Simulation summary

Task: estimate the PBEsol result for orthorhombic TiGeO4 [Cmmm].
Answer: calculated widest gap near the Fermi level 1.213 eV and calculated gap between filled and empty levels 1.213 eV

Q: What does HSE06 give for Al2O3 [R3m]?
A: The calculated widest gap near the Fermi level is 6.062 eV and the calculated gap between filled and empty levels is 6.062 eV.
In experiments on Al2O3 (phase not stated), the band gap is 8.8 eV (direct).

Task: estimate the r2SCAN result for HfZrO4 [P21/m].
Answer: calculated widest gap near the Fermi level 4.795 eV and calculated gap between filled and empty levels 4.795 eV

Task: estimate the PBE result for the point defect Bi_{S} (site 5 of 5) in trigonal Mo4S5Se3 [P3m1] (on 1 of 15 sublattice sites).
Answer: calculated widest gap near the Fermi level 0.451 eV and calculated gap between filled and empty levels 0.000 eV